With r²SCAN on HSE06 geometries, we obtain for Sb on Sn's site next to a vacancy of Sn in rutile SnO2 (space group P42/mnm) (charge -2, spin 1/2, about C1 symmetry, nucleus: Sb with 6 O at 1.88 to 2.07 Å, part of the defect, 5.11 Å from the atom with the most spin) (remark: not fully relaxed; the sign means little, as η is near 1) a ¹²¹Sb nuclear quadrupole coupling constant of -125 MHz.